Simulation summary

Task: estimate the r2SCAN result for an O atom (bonded to 1 Ga and 3 Zn; 3.77 Å from the defect) at interstitial H (charge -1; as a hydroxyl; nearest metals Ga at 2.4 Å, Zn at 2.5 Å, Zn at 2.5 Å, Zn at 2.6 Å and Zn at 3.0 Å) in amorphous Ga-Zn oxide (Ga:Zn = 1:5) (remark: not checked against measurements; a learned potential made the glass; it may ionize in a larger cell; metals trap two of the electrons, and in HSE06 such forms are almost never as stable as charge +1; includes a lasting rearrangement of the glass; without the cell's charged background, about 0.2 eV higher per unit of positive charge; with the core hole its sign may differ).
Answer: ΔE_B(O 1s, initial state) with respect to the pristine-film O average 0.16 eV and O 1s binding energy shift without final-state effects, relative to the same atom in the absence of the defect -0.04 eV

Q: What does r2SCAN give for an O atom (bonded to 1 In, 1 Ga and 2 Zn; 2.78 Å from the defect) at an O vacancy (charge +2; the missing O was bonded to 2 Ga and 1 Zn; nearest metals Ga at 1.9 Å, Ga at 2.0 Å, Zn at 2.7 Å, Zn at 2.8 Å and Zn at 3.2 Å) in amorphous InGaZnO4 quenched at 3 K/ps (remark: not checked against measurements; a learned potential made the glass; without the cell's charged background, about 0.2 eV higher per unit of positive charge; with the core hole its sign may differ)?
A: The ΔE_B(O 1s, initial state) with respect to the pristine-film O average is 0.33 eV and the O 1s binding energy shift without final-state effects, relative to the same atom in the absence of the defect is 0.13 eV.

Q: What does PBEsol on HSE06 geometries give for the model's only O atom bonded to two Al in the amorphous Al2O3 in a stack of Al2O3 film on the Ga-terminated GaAs(001) substrate (remark: atoms' shifts narrowly missed their lab check; one small model of the interface)?
A: The initial-state O 1s core-level shift relative to the mean line inside amorphous Al2O3 is -1.79 eV.

Q: What does r2SCAN give for an O atom (bonded to 1 In and 2 Ga; 3.62 Å from the defect) at interstitial H (charge +1; as a hydroxyl; nearest metals Ga at 2.3 Å, Zn at 2.5 Å, Zn at 2.9 Å, In at 3.0 Å and In at 3.1 Å) in amorphous phase of In-Ga-Zn-O with 2:2:1 cation stoichiometry (remark: not checked against measurements; a learned potential made the glass; without the cell's charged background, about 0.2 eV higher per unit of positive charge; with the core hole its sign may differ)?
A: The ΔE_B(O 1s, initial state) with respect to the pristine-film O average is 0.18 eV and the O 1s binding energy shift without final-state effects, relative to the same atom in the absence of the defect is 0.10 eV.

Task: estimate the r2SCAN result for an O atom (bonded to 2 Ga and 1 Zn; 2.74 Å from the defect) at an O vacancy (charge 0; the missing O was bonded to 1 In and 3 Ga; nearest metals Ga at 1.4 Å, Ga at 1.5 Å, Ga at 2.4 Å, In at 2.4 Å and Ga at 3.2 Å) in amorphous In-Ga-Zn oxide (In:Ga:Zn = 1:3:2) (remark: not checked against measurements; a learned potential made the glass; with the core hole its sign may differ).
Answer: ΔE_B(O 1s, initial state) with respect to the pristine-film O average 0.08 eV and O 1s binding energy shift without final-state effects, relative to the same atom in the absence of the defect 0.20 eV

Q: What does r2SCAN give for an O atom (bonded to 1 In, 1 Ga and 1 Zn; 3.11 Å from the defect) at an O vacancy (charge 0; the missing O was bonded to 2 In and 2 Zn; nearest metals Zn at 1.8 Å, In at 1.9 Å, Zn at 2.2 Å, In at 2.5 Å and In at 2.9 Å) in amorphous In-Ga-Zn oxide (In:Ga:Zn = 2:1:2) (remark: not checked against measurements; a learned potential made the glass; it may ionize in a larger cell; with the core hole its sign may differ)?
A: The ΔE_B(O 1s, initial state) with respect to the pristine-film O average is 0.22 eV and the O 1s binding energy shift without final-state effects, relative to the same atom in the absence of the defect is 0.15 eV.

Task: estimate the r2SCAN result for an O atom (bonded to 2 In and 1 Ga; 1.58 Å from the defect) at interstitial H (charge +1; as a hydroxyl; nearest metals Ga at 2.3 Å, In at 2.4 Å, Ga at 2.5 Å, Ga at 2.8 Å and In at 3.0 Å) in amorphous phase of In-Ga-Zn-O with 2:1:1 cation stoichiometry (remark: not checked against measurements; a learned potential made the glass; without the cell's charged background, about 0.2 eV higher per unit of positive charge; with the core hole its sign may differ).
Answer: ΔE_B(O 1s, initial state) with respect to the pristine-film O average -0.14 eV and O 1s binding energy shift without final-state effects, relative to the same atom in the absence of the defect 0.34 eV

Q: What does r2SCAN give for an O atom (bonded to 1 In and 3 Zn; 2.56 Å from the defect) at an O vacancy holding one H (charge +1; as H on metal; the missing O was bonded to 1 In and 3 Zn; nearest metals In at 1.9 Å, Zn at 2.0 Å, Zn at 2.0 Å, Zn at 2.3 Å and Zn at 3.4 Å) in indium zinc oxide (amorphous, 1 In per 3 Zn) (remark: not checked against measurements; a learned potential made the glass; includes a lasting rearrangement of the glass; without the cell's charged background, about 0.2 eV higher per unit of positive charge; with the core hole its sign may differ)?
A: The ΔE_B(O 1s, initial state) with respect to the pristine-film O average is 0.07 eV and the O 1s binding energy shift without final-state effects, relative to the same atom in the absence of the defect is 0.18 eV.

Task: estimate the r2SCAN result for an O atom (bonded to 4 In; 2.56 Å from the defect) at an O vacancy holding two H (charge +2; as one H on metal and a hydroxyl; the missing O was bonded to 4 In; nearest metals In at 2.1 Å, In at 2.5 Å, In at 2.8 Å, In at 2.9 Å and In at 3.5 Å) in In2O3 in the amorphous state (remark: not checked against measurements; a learned potential made the glass; without the cell's charged background, about 0.2 eV higher per unit of positive charge; with the core hole its sign may differ).
Answer: ΔE_B(O 1s, initial state) with respect to the pristine-film O average 0.39 eV and O 1s binding energy shift without final-state effects, relative to the same atom in the absence of the defect 0.32 eV

Task: estimate the r2SCAN result for an O atom (bonded to 3 In and 1 Zn; 3.21 Å from the defect) at interstitial H (charge +1; as a hydroxyl; nearest metals In at 2.7 Å, Ga at 2.7 Å, In at 2.8 Å, In at 2.8 Å and Ga at 3.2 Å) in amorphous In-Ga-Zn oxide (In:Ga:Zn = 4:2:3) (remark: not checked against measurements; a learned potential made the glass; without the cell's charged background, about 0.2 eV higher per unit of positive charge; with the core hole its sign may differ).
Answer: ΔE_B(O 1s, initial state) with respect to the pristine-film O average 0.17 eV and O 1s binding energy shift without final-state effects, relative to the same atom in the absence of the defect -0.13 eV

Q: What does r2SCAN give for an O atom (bonded to 1 In, 2 Ga and 1 Zn; 3.14 Å from the defect) at an O vacancy (charge +2; the missing O was bonded to 2 In and 1 Ga; nearest metals Ga at 2.4 Å, In at 2.6 Å, Ga at 3.2 Å, In at 3.3 Å and Zn at 3.4 Å) in amorphous phase of In-Ga-Zn-O with 3:1:2 cation stoichiometry (remark: not checked against measurements; a learned potential made the glass; without the cell's charged background, about 0.2 eV higher per unit of positive charge; with the core hole its sign may differ)?
A: The ΔE_B(O 1s, initial state) with respect to the pristine-film O average is 0.04 eV and the O 1s binding energy shift without final-state effects, relative to the same atom in the absence of the defect is 0.31 eV.

Task: estimate the r2SCAN result for an O atom (bonded to 1 In, 1 Ga and 2 Zn; 3.16 Å from the defect) at an O vacancy (charge 0; the missing O was bonded to 1 In, 2 Ga and 1 Zn; nearest metals Ga at 1.6 Å, In at 1.6 Å, Zn at 1.9 Å, Ga at 3.2 Å and Ga at 3.2 Å) in amorphous phase of In-Ga-Zn-O with 1:2:1 cation stoichiometry (remark: not checked against measurements; a learned potential made the glass; includes a lasting rearrangement of the glass; with the core hole its sign may differ).
Answer: ΔE_B(O 1s, initial state) with respect to the pristine-film O average -0.13 eV and O 1s binding energy shift without final-state effects, relative to the same atom in the absence of the defect 0.15 eV